{"compound": "clean W(110)", "system": "methoxo(methyl)bis(methylcyclopentadienyl)hafnium adsorbed on a full inhibitor layer of aniline (bound by aniline → C6H6N* + ½ H2; 2.0 per nm²), lateral cell area 1.48 nm², under 10 Pa of gas", "method": "transition-state theory on optB88-vdW//r2SCAN+rVV10", "remark": "not checked against measurements; with estimated vibrations", "lg θeq for molecular adsorption at 250 °C, with no reactions considered": -4.3}
{"compound": "tetragonal (P42/nmc) HfO2 with Ce on 6.25% of the cation sites", "system": "clamped to the polar phase's (001) plane at +2% biaxial strain, in its own lowest orientation, one quasi-random Hf30Ce2O64 cell", "method": "r2SCAN+rVV10", "remark": "not checked against measurements; the tetragonal cell is distorted, and is tetragonal only on average", "shortest cell edge in the pseudocubic setting [angstrom]": 5.126, "bpc (apc ≤ bpc ≤ cpc) [angstrom]": 5.147, "longest edge of the pseudocubic cell [angstrom]": 5.357}
{"compound": "two-atom system of uncharged He and Ne in free space", "system": "lowest state found, referenced to the free atoms", "method": "scalar-relativistic LDA", "remark": "the same calculation in r2SCAN missed its lab check on noble gases' repulsion below 80 eV", "E_int at R = 2 Å [eV]": 0.050, "E_int at R = 2.2 Å [eV]": -0.001, "E_int at R = 2.4 Å [eV]": -0.014}
{"compound": "wurtzite AlN with Hf on 6.25% of the cation sites and compensating vacancies on 2.08% of the cation sites", "system": "stress-free, one quasi-random Al44Hf3N48 cell, single domain", "method": "LDA", "remark": "not checked against measurements", "C11 [GPa]": 359, "C12 [GPa]": 143, "C13 [GPa]": 115, "C33 [GPa]": 311, "C44 [GPa]": 105}